First-principles data

## orthorhombic HfFeNi [Imma], (1+1) SL
PBE results
N(E) within ~0.4 eV of E_F: 1.068 states/eV per atom
spin polarization near the Fermi level: -35.91 %
maximum local spin moment: 1.649 Bohr magnetons

## InBNSb [R3m]
PBEsol results
a-axis length: 3.617 Å
c-axis lattice parameter: 18.10 Å
ρ: 6.351 g/cm3
average distance from each atom to its closest neighbor: 1.885 Å
average bond length from Sb to its 3 closest atoms: 2.288 Å

## WSeTe, isolated sheet
rVV10 results
remark: doubtful
ionization energy: 5.43 eV

## tetragonal La2AlGaO6 [P4/mmm], (2+2) SL
PBEsol+D3 results
electron effective mass: 0.54 mₑ

## TiNbCu2Al4 [P-4m2]
revPBE results
N(E) within ~0.4 eV of E_F: 0.782 states/eV per atom

## Zn2SeTe [P-4m2]
AM05 results
volume: 25.2 Å³/atom

## CoBr2, isolated sheet, bilayer, parallel stacking, Br over Br
vdW-DF2 results
CBM depth below vacuum: 5.84 eV

## tetragonal Mn2Al2SiGe [P4mm], (1+1) SL
rSCAN results
remark: doubtful: it includes the strain energy of another functional's geometry
E_form: -0.25 eV per atom

## zinc-blende GaN [F-43m]
PBEsol results
electron effective mass: 0.16 mₑ
experimental value: electron mass = 0.15 m_e (zincblende, band edge)

## hexagonal LaCeCl6 [P-6]
HSE06+D3(BJ) results
magnetic moment per atom: 0.12 Bohr magnetons per atom

## InGaSTe, isolated sheet, 2L, θ = 180°, S atop Ga
PBE+D3(BJ) results
calculated minimum vertical band gap: 1.015 eV

## HfO2 [Pca21]
PBEsol results
a-axis length: 5.205 Å
b-axis length: 4.998 Å
c-axis lattice parameter: 5.021 Å
ρ: 10.70 g/cm3
average distance from each atom to its closest neighbor: 2.054 Å
average bond length from Hf to its 7 closest atoms: 2.133 Å
experimental value: HfO2 (phase not stated): density = 10.2 g/cm³